1. unsupported (001) nanosheet comprising 6 cationic layers of m-HfO2 (P21/c), 2 O per face in a 26 Å² surface unit cell, each replaced with 2 F: HSE06 on r2SCAN+rVV10 geometries (remark: not checked against measurements) surface formation energy (mean of both faces, relative to the crystal and free HF and H2O at 0 K) -0.96 J m⁻², energy measured from bulk monoclinic (P21/c) and reservoirs of free HF and H2O at 0 K -264.2 meV per cation, total-energy change per oxygen atom of the bare film replaced by 2 F, with uptake of HF and release of H2O (exothermic if negative) -2.119 eV, absolute value of the vacuum-level discontinuity across the film 0.00 eV, change in ionization potential relative to the bare film (from the bulk VBM, averaged over both surfaces) 1.84 eV